Calculated properties

DFT (PBEsol) run on β-Si3N4(0001) with NH2 and NH coverages of 6.0 and 6.0 nm⁻², band of the symmetric N-H stretch of weakly hydrogen-bonded NH2 bonded to Si (one mode per cell) at the reacting site after the step N-H* + Si(nPr)(OMe)3 → N-Si(nPr)(OMe)2* + MeOH, supercell cross-section 1.5 nm² (remark: not checked against measurements; the product may have lower forms) finished: infrared intensity I⊥ (per cell, field perpendicular to the surface plane) = 0.6 km/mol
HISS run on O vacancy close to the Si(001)/Si2N2O interface, depth 4.0 Å from interface 1 into amorphous Si2N2O, site bonded to 2 Si, EF at VBM(Si), relative to gas-phase O2 molecules (remark: one site in one model; not checked against measurements) finished: formation energy (q = +2) = 6.55 eV, formation energy (q = +1) = 6.98 eV, formation energy (q = 0) = 5.96 eV
rev-vdW-DF2 run on amorphous SiO2 with 4.1 OH/nm², band of the N-C stretch of CH3 bonded to N (mixed with the C-C stretch of CH3 bonded to C; one mode per cell) at the reacting site after the step (O)2Hf(NEtMe)2* + H2O → (O)2Hf(NEtMe)(OH)* + HNEtMe (earlier: Hf(NEtMe)4 binds at O-H and loses NEtMe as HNEtMe, then the grafted group loses NEtMe as HNEtMe to another O-H), supercell cross-section 1.5 nm² (remark: such values missed their lab check in r2SCAN+rVV10; one small patch, and a learned potential made the glass; the product may have lower forms) finished: band position (harmonic approximation) = 976 cm^-1
RPBE + defect scattering theory run on CoSi2 in Fm-3m, added Zn atom, having taken the site of one Co, which it pushed off (remark: not checked against measurements; less reliable, as a host atom has left its site) finished: dρ_0/dc (c → 0) = 13.7 μΩ cm per at.%
PBEsol ΔSCF on r²SCAN+rVV10 geometries run on hydroxyl-covered anatase TiO2(001) with a terminal OH density of 4.7 × 10¹⁴ cm⁻², C atom (bonded to 3 H and C; C-C 1.49 Å) of intact adsorbed acetylacetone (enol), surface coverage 0.78 nm⁻² (remark: the real surface's full reconstruction is left out) finished: binding energy Eb of the carbon 1s level with respect to the vacuum level of the surface without adsorbates (calibrated to one measured line) = 290.37 eV
PBE0-D3(BJ)/SMD//B3LYP-D4 run on aqueous cleavage of the Ge-O bond of Ge(GeH3)3-OGeH3 (a cluster model of germanium's native oxide) by HF with H3O⁺, explicit solvation by 3 extra waters, 1 molar etchant in preassociated form, associative channel (remark: this method missed its lab check) finished: activation free energy at 25 °C (largest rise from the reactants or any earlier minimum) = 21.9 kJ/mol, log10 k (Eyring, per bond, k in s⁻¹, 25 °C, 1 M preassociated etchant) = 9.0
harmonic transition-state theory on optB88-vdW//rev-vdW-DF2 run on dissociation of adsorbed HCHO into adsorbed CH2 and O on CH2CHCHCH2-precovered Mo(110) (1.8 CH2CHCHCH2 per nm²), cell cross-section 1.12 nm^2 (remark: the same calculation in rev-vdW-DF2 missed its lab check on clean surfaces' barriers; the layer has a lower arrangement that the search missed) finished: log10(k1/s⁻¹), forward step, T = 200 °C = 8.6, log10(k1/s⁻¹), forward step, T = 300 °C = 9.5, log10(k1/s⁻¹), forward step, T = 400 °C = 10.1, log10 of the site-normalized backward rate constant in s⁻¹ at unit coverages, 300 °C = -5.2
ωB97X-D3(BJ) run on the gas-phase addition Ta((CH3)3CN)(N(CH3)2)3 + BCl3 → Ta(BCl2NC(CH3)3)(N(CH3)2)3Cl finished: entropy of the singlet transition state for step 1 of 2 relative to the separated reactants at 298 K and 1 bar = -183.8 J/(mol K), zero-point energy contribution to the transition-state enthalpy relative to the separated reactants (singlet pathway, step 1 of 2) = 3.4 kJ/mol